DFT results

At the transition-state theory on rev-vdW-DF2//r2SCAN+rVV10 level, the reaction MoCl5 → MoCl4* + Cl* at a full inhibitor layer of (dimethylamino)trimethylsilane (bound by SiMe3(NMe2) → SiC3H9* + C2H6N*; 0.7 per nm²) on amorphous SiO2 after drying, with exposed, strained Si and a free OH coverage of 1.4 per nm² (cell footprint 1.45 nm², gas pressure set to 10 Pa) (remark: not checked against measurements; one patch of a glass that a learned potential made; the slab has a lower form; with estimated vibrations) shows a k_B T² d ln k/dT for the reaction from the adsorbed state at 400 °C of 1.03 eV, a log10[k(400 °C)/s⁻¹] for the adsorbed precursor state reacting of 3.9, a decadic logarithm of the reverse reaction rate constant, k in s⁻¹, at 400 °C of 3.0 and a log10 of the site-normalised forward rate (s⁻¹) at 400 °C, reverse step neglected of -3.4.

At the transition-state theory on rev-vdW-DF2//r2SCAN+rVV10 level, the reaction O-H* + Ru(PhEt)(Et-chd) → O-Ru(PhEt)(Et-chd·H)* (Ru(PhEt)(Et-chd) = (1-ethyl-1,4-cyclohexadiene)(ethylbenzene)ruthenium) on β-Si3N4(0001) with 6.0 OH and 6.0 NH per nm² (1.50 nm² cell, gas at 10 Pa) (remark: this method missed its lab check on sticking probabilities; a lower path may exist; the slab has a lower form) shows a k_B T² d ln k/dT for the reaction from the adsorbed state at 250 °C of 1.02 eV, a log10[k(250 °C)/s⁻¹] for the adsorbed precursor state reacting of 2.3, a decadic logarithm of the reverse reaction rate constant, k in s⁻¹, at 250 °C of 9.7 and a log10 of the site-normalised forward rate (s⁻¹) at 250 °C, reverse step neglected of -5.8.